{"formula": "tetragonal WSi₂", "sg": "I4/mmm, no. 139", "case": "0.2 at.% Si-rich", "xc": "RPBE + dilute-defect thermodynamics", "remark": "the same calculation in r2SCAN missed its lab check on diffusion in compounds; may not be converged with the cell's size", "apparent activation energy for diffusion parallel to c by the Si vacancy mechanism at 300 °C, formation and migration energies combined [eV]": 3.70, "apparent activation energy for diffusion parallel to c by the W vacancy mechanism at 300 °C, formation and migration energies combined [eV]": 7.08, "apparent activation energy for diffusion parallel to c by the Si interstitial mechanism at 300 °C, formation and migration energies combined [eV]": 6.87}
{"formula": "tetragonal MoSi₂", "sg": "I4/mmm, no. 139", "case": "0.2 at.% Mo-rich", "xc": "RPBE + dilute-defect thermodynamics", "remark": "the same calculation in r2SCAN missed its lab check on diffusion in compounds; may not be converged with the cell's size", "Q_eff(V_Si, ⟂ c, 300 °C) = E_f + Em [eV]": 1.35, "Q_eff ⊥ c (300 °C, Mo antisite-vacancy pair, formation + migration) [eV]": 1.18, "in-plane (basal) effective diffusion activation energy for interstitial Si at 300 °C, sum of formation and migration energies [eV]": 6.49}